Calculated properties

Calculations on tavorite-type VPO4F with Hartree-Fock yield a largest local magnetic moment (spin contribution) of 1.004 μB.

With HSEsol, we obtain for Cu substituting for Ni (next to 4 Mo and 8 Pt) in MoPt4Ni3 in C2/m (1 in 12) a largest local magnetic moment (spin contribution) of 1.377 μB.